transition-state theory on r2SCAN+rVV10 run on amorphous Al2O3 with 7.2 OH per nm², reaction O-H* + Ru(tmm)(CO)3 → O-Ru(CO)3(tmm·H)* (Ru(tmm)(CO)3 = tricarbonyl(trimethylenemethane)ruthenium) at a full inhibitor layer of acetylacetone (enol) (bound by Hacac + OH* → C5H7O2* + H2O; 3.6 per nm²), 1.11 nm² cell, gas at 10 Pa (remark: not checked against measurements; a higher saddle may lie on the way; a surface atom is drawn up, over an unknown barrier; an unconfirmed saddle; one patch of a glass that a learned potential made; the slab has a lower form; with estimated vibrations) finished: log10 of the prefactor of the reaction from the adsorbed state in s⁻¹ (250 °C) = 12.0, log10 of the rate constant of the reaction from the adsorbed state in s⁻¹ (250 °C) = -12.2
r2SCAN+rVV10 run on SiMe3Cl adsorbed on fluorinated anatase TiO2(101), with 5.2 terminal F and 5.2 bridging F per nm², coverage 0.86 per nm², intact finished: net Bader charge on the adsorbate = 0.04 e, vacuum level shift on adsorption = -0.46 eV
B3LYP-D4/C-PCM run on second reaction intermediate of Si-O bond breaking in the wet etching of SiO2 by aqueous OH⁻ (cluster model SiF3-OSi(OH)F2), 3 further explicit waters, etchant at 1 mol/L, associative path; at this point: adduct finished: Si-O distance (bond to the leaving group) = 1.665 Å
r²SCAN run on amorphous InGaZnO_x (In/Ga/Zn molar ratio 1/2/1), 11 O atoms (those within 4 Å of the defect) at an O vacancy (charge +2; the missing O was bonded to 1 In and 2 Ga; nearest metals Ga at 2.1 Å, In at 2.4 Å, Ga at 2.5 Å, Ga at 3.2 Å and Ga at 3.4 Å) (remark: not checked against measurements; a learned potential made the glass; without the cell's charged background, about 0.2 eV higher per unit of positive charge) finished: mean initial-state O 1s binding-energy shift (relative to the same atoms without the defect) = 0.32 eV
rev-vdW-DF2 run on atomic F on the Al/Ni-terminated NiAl(110) surface, 1.4 F atoms/nm², most stable site (remark: this method missed its lab check on pure metals; has an imaginary mode, so a lower structure may lie near) finished: adsorption energy (F taken from gaseous HF minus ½ H2, negative if exothermic) = -1.03 eV
HSE06 on r2SCAN+rVV10 geometries run on a free-standing (100) film of 5 cation layers cut from rock salt (Fm-3m) ZnO, bare (remark: this method missed its lab check; the k-mesh can miss a band edge) finished: ionisation energy (from the bulk band edge, mean of both faces) = 5.93 eV
RPBE on r2SCAN geometries run on SiGe (F-43m), recoiling Ge atom, bonded to 4 Si, 144-atom cell at 0 K, kicked along [-0.2 -1 -0.57], 29° from pointing at a bonded neighbour, on a line that passes 1.2 Å from the Si atom 2.1 Å ahead, one trajectory after a recoil of 22.6 eV (remark: not checked against measurements) finished: energy stored in the relaxed damage = 5.64 eV
HSE run on N adatom on a freestanding InSe monolayer (remark: the same atoms are lower as another defect; such values missed their lab check) finished: transition level above valence band (+1/0) = 0.42 eV, transition level below conduction band (+1/0) = 1.85 eV, transition level relative to the vacuum level (+1/0) = -6.02 eV, transition level above valence band (0/-1) = 2.11 eV, transition level below conduction band (0/-1) = 0.16 eV, transition level relative to the vacuum level (0/-1) = -4.33 eV
transition-state theory on ωB97M-V//r2SCAN+rVV10 run on amorphous SiO2 with 4.1 OH per nm², bis(ethylcyclopentadienyl)ruthenium adsorbed on a full inhibitor layer of butyltrihydroxysilane (bound by Si(nBu)(OH)3 + H* → SiC4H11O2* + H2O; 2.8 per nm²), less one molecule per cell,, 1.45 nm² cell, gas at 10 Pa (remark: not checked against measurements; one patch of a glass that a learned potential made; the slab has a lower form; with estimated vibrations) finished: log10 of the equilibrium fractional coverage by the intact molecule, ignoring reactions (250 °C) = -4.3
r2SCAN + Kubo-Greenwood on PBEsol geometries run on Al6Re (Cmcm, no. 63), randomly distributed Al vacancies, 6.1 per 100 lattice sites, or 7% of the Al sites, atoms at rest, averaged over directions (remark: not checked against measurements; the perfect host distorts too; many defects may have changed form on relaxing; not fully relaxed) finished: residual resistivity = 145 μΩ cm, residual resistivity per defect concentration = 24 μΩ cm per % of sites
G₀W₀@r2SCAN + r2SCAN relaxation energies run on wurtzite AlN, Cl_i center (remark: a lower state may be missing; not converged with the cell's size; the host's gap may be too narrow; not checked against measurements) finished: transition level above valence band (+1/-1) = 3.38 eV
RPBE on rescaled r2SCAN geometries run on MoP (P-6m2, no. 187), suspended (0001)-oriented film, 1.11 nm in thickness,, 7 atomic layers, both faces P-terminated, 300 K, current along [11-20] (remark: not checked against measurements; very sensitive to the Fermi level) finished: ballistic conductance per width = 4.23 G₀/nm, ballistic conductance per cross-sectional area = 0.292 ×10¹⁵ S/m², ratio to the bulk's ballistic conductance per area = 0.484, ratio to the bulk's conductivity (at the same constant relaxation time) = 0.279
one-shot HSE06 on r2SCAN+rVV10 orbitals and geometries run on a free-standing (101) film of 6 cation layers cut from rutile (P42/mnm) GeO2, 2×1 cell, with 1 NH3 taken up on each face per 46 Å² cell (remark: not checked against measurements; sensitive to the arrangement of H) finished: change in ionisation energy from the bare film (from the bulk band edge, mean of both faces) = -1.68 eV
RPBE + defect scattering theory run on Al2Ca (Fd-3m, no. 227), Cl_Ca center (remark: not checked against measurements) finished: residual resistivity in the dilute limit = 15.7 μΩ cm per at.%
ωB97M-V//ωB97X-D3(BJ) run on gaseous CH2CHO, name: vinoxy radical (remark: not checked against measurements) finished: vertical ionization energy = 10.17 eV, adiabatic ionization energy (the cation is rearranged) = 9.04 eV, vertical electron affinity = 1.61 eV, anion vertical detachment energy = 1.90 eV
HSE run on V_O–H complex with a single H in low-density a-InGaZnO4 (density 4.75 g/cm³), mean over 7 sites with 2 In + 1 Ga around the site (remark: a learned potential made the glass; not checked against measurements) finished: lowest single-hop barrier (charge +1, from H on metal to a hydroxyl) = 1.27 eV